First-principles data

- tetragonal Rb2CdCl2Br2 in I4/mmm: PET-OMAD-S (machine-learned potential) bulk modulus 19 GPa
- tetragonal K2AsOF5 in I4mm: DFT-PBEsol bulk modulus 20 GPa
- monoclinic Zn2Si2AsP3 in C2: DFT-PBEsol bulk modulus 88 GPa
- triclinic Sc4SiGe3O14 in P1: rigid-ion Morse (force field) bulk modulus 138 GPa
- rhombohedral Nb3N2 in R-3c: DFT-PBEsol bulk modulus 294 GPa
- orthorhombic Ga5P3Sb2 in Imm2: DFT-PBEsol bulk modulus 68 GPa
- orthorhombic AlInN2 in Cmmm: PET-MAD-S 1.6 (machine-learned potential) bulk modulus 164 GPa
- cubic CoPtSi in F-43m: DFT-PBEsol bulk modulus 222 GPa